r²SCAN+U (on a learned potential's structures, which DFT didn't relax again where its forces were small, with any size correction from that potential's own relaxations) run on inverse spinel NFO [P4122], ion: O, by: vacancy, directions: 1 (remark: here with no correction for the supercell's size) finished: migration barrier for O by vacancies along the easiest path = 0.96 eV
r²SCAN (on a learned potential's structures, which DFT didn't relax again where its forces were small, with any size correction from that potential's own relaxations) run on scandium pyrogermanate [Fd-3m] finished: migration barrier for O by vacancies along the easiest path = 0.44 eV
r²SCAN (on a learned potential's structures, which DFT didn't relax again where its forces were small, with any size correction from that potential's own relaxations) run on trirutile Cr2WO6 finished: migration barrier for O by vacancies along the easiest path = 1.66 eV
r²SCAN (on a learned potential's structures, which DFT didn't relax again where its forces were small, with any size correction from that potential's own relaxations) run on Ca2Mn3O8 [C2/m] (remark: here with no correction for the supercell's size) finished: migration barrier for O by vacancies along the easiest path = 1.15 eV